DFT results

1. bare RuAl(110), C atom (bonded to 3 H and C, and to Ru of the surface) of intact adsorbed acetylacetone (enol), coverage 1.00 per nm²: r²SCAN ΔSCF on r²SCAN+rVV10 geometries (remark: not checked against measurements) core-level C 1s binding-energy shift (relative to C bonded to 3 H and C in gaseous Hacac, 1.50 Å from its heavy neighbour, after adding the adsorbate-free surface's work function) -1.11 eV, initial-state part of the C 1s shift (relative to C bonded to 3 H and C in gaseous Hacac, 1.50 Å from its heavy neighbour, after adding the adsorbate-free surface's work function) 1.73 eV, final-state (screening) part of the C 1s shift (relative to C bonded to 3 H and C in gaseous Hacac, 1.50 Å from its heavy neighbour, after adding the adsorbate-free surface's work function) -2.84 eV
2. amorphous SiO₂ surface at a coverage of 4.1 OH per nm², C atom (in a molecule with no bond to the surface; bonded to 2 H, O and C; C-O 1.44 Å, C-C 1.51 Å) of intact adsorbed (3-aminopropyl)triethoxysilane, surface concentration Γ = 0.69 nm⁻²: PBEsol ΔSCF on r²SCAN+rVV10 geometries (remark: not checked against measurements; one small patch, and a learned potential made the glass; the surface is metastable, as it has a lower form) core-level C 1s binding-energy shift (relative to C bonded to 2 H, O and C in gaseous APTES) 0.05 eV
3. bare CoSi2(111), ending in a Si-Co-Si trilayer, C atom (bonded to 3 H and C) of intact adsorbed EtCOOH, coverage 0.91 per nm²: PBEsol ΔSCF on r²SCAN+rVV10 geometries (remark: not checked against measurements; at best metastable, as a reacted form is lower; the hole is probably overscreened in this small cell; a charge-transfer final state, so the main line may lie higher) core-level C 1s binding-energy shift (relative to C bonded to 3 H and C in gaseous EtCOOH, after adding the adsorbate-free surface's work function) -0.04 eV
4. bare Si(100) in the p(2×2) buckled-dimer reconstruction, C atom (in C3H8N; bonded to 2 H, N and C) of the adsorbed product of the step Hf(NEtMe)4 → Hf(NEtMe)3* + NEtMe*, surface concentration Γ = 0.85 nm⁻²: PBEsol ΔSCF on r²SCAN+rVV10 geometries (remark: not checked against measurements; the product may have lower forms) core-level C 1s binding-energy shift (relative to C bonded to 2 H, N and C in gaseous Hf(NEtMe)4) -0.48 eV
5. bare (100) face of TiN, C atom (in C3H7Cl2Si; bonded to 3 H and C) of reacted Si(nPr)Cl3 (split into C3H7Cl2Si (on Ti) and Cl (on Ti)), surface concentration Γ = 0.86 nm⁻²: PBEsol ΔSCF on r²SCAN+rVV10 geometries (remark: not checked against measurements; other products may be lower) core-level C 1s binding-energy shift (relative to C bonded to 3 H and C in gaseous Si(nPr)Cl3, after adding the adsorbate-free surface's work function) -2.71 eV
6. clean W(110) surface, C atom (bonded to H, N and C) of intact adsorbed pyridine, surface concentration Γ = 0.88 nm⁻²: RPBE ΔSCF on r²SCAN+rVV10 geometries (remark: not checked against measurements) core-level C 1s binding-energy shift (relative to C bonded to H, N and C in gaseous pyridine, after adding the adsorbate-free surface's work function) -1.38 eV
7. clean Ru(0001) surface, C atom (in C4H10AlO; bonded to 3 H and C; one of 2 alike) of reacted AlMe2(OiPr) (split into C4H10AlO (on Ru) and CH3 (on Ru)), surface concentration Γ = 0.99 nm⁻²: PBEsol ΔSCF on r²SCAN+rVV10 geometries (remark: not checked against measurements; other products may be lower; a charge-transfer final state, so the main line may lie higher) core-level C 1s binding-energy shift (relative to C bonded to 3 H and C in gaseous AlMe2(OiPr), after adding the adsorbate-free surface's work function) -0.30 eV
8. monoclinic hafnium(IV) oxide, C incorporated on the O sublattice neighboring N incorporated on the O sublattice (C_{O}–N_{O}), charge +1, on the O site with 3 Hf at 2.04 to 2.14 Å, atom: C with 1 N at 1.30 Å and 4 Hf at 2.31 to 2.84 Å, part of the defect: HSE06 ΔSCF on r²SCAN geometries (remark: such values missed their lab check) core-level C 1s binding-energy shift (relative to interstitial C at charge +4) -7.82 eV
9. H/Si₀.₅Ge₀.₅(100)-(2×1) with two H per dimer, one on each atom, C atom (in C7H7O; bonded to 3 C) of reacted benzaldehyde (turned into C7H7O (with H from the slab, on Si)), surface concentration Γ = 0.82 nm⁻²: r²SCAN ΔSCF on r²SCAN+rVV10 geometries (remark: not checked against measurements; one random arrangement of the alloy; other products may be lower) core-level C 1s binding-energy shift (relative to C bonded to 3 C in gaseous benzaldehyde) -1.41 eV, initial-state part of the C 1s shift (relative to C bonded to 3 C in gaseous benzaldehyde) -0.01 eV, final-state (screening) part of the C 1s shift (relative to C bonded to 3 C in gaseous benzaldehyde) -1.40 eV
10. bare cubic TaN(100), distorted, C atom (bonded to H and 2 C, and to Ta of the surface; C-C 1.44 to 1.52 Å, C-surface Ta 2.37 Å; one of 4 alike) of intact adsorbed aniline, coverage 0.65 per nm²: RPBE ΔSCF on r²SCAN+rVV10 geometries (remark: not checked against measurements; the thin slab distorts; the surface is metastable, as it has a lower form; the slab is probably too thin, so it may be 0.4 eV off) core-level C 1s binding-energy shift (relative to C bonded to H and 2 C in gaseous aniline, 1.39 and 1.40 Å from its heavy neighbours, after adding the adsorbate-free surface's work function) -2.22 eV
11. bare (100) face of MgO, C atom (in C3H9Si; bonded to 3 H and Si; one of 3 alike) of reacted SiMe3Cl (split into C3H9Si (on O) and Cl (on Mg)), surface concentration Γ = 0.71 nm⁻²: PBEsol ΔSCF on r²SCAN+rVV10 geometries (remark: not checked against measurements; other products may be lower) core-level C 1s binding-energy shift (relative to C bonded to 3 H and Si in gaseous SiMe3Cl) -1.48 eV
12. SiO₂ on the {0001} faces of 4H-SiC (structural model 3), C atom (bonded to 4 Si at 1.88 to 2.02 Å; 2.0 Å from the defect's centre; 1.2 Å into the 4H-SiC from the interface at the Si face (0001) of 4H-SiC) at a Si dangling bond (backed by three C) (charge -1; 0.4 Å into the 4H-SiC from the interface at the Si face (0001) of 4H-SiC) in a stack: r²SCAN ΔSCF on HSE06 geometries (remark: atoms' shifts narrowly missed their lab check; one small model of the interface) core-level C 1s binding-energy shift (relative to the mean line inside the 4H-SiC without the defect) -0.56 eV